DFT results

With optB88-vdW, we obtain for Ta₃W₂Mo [No. 35] a theoretical energy band gap of 0.00 eV.

With HSE06 hybrid DFT, we obtain for Ir₂ZnGe [No. 225] (at the lattice parameters of Ni₂ZnGe) a theoretical energy band gap of 0.00 eV.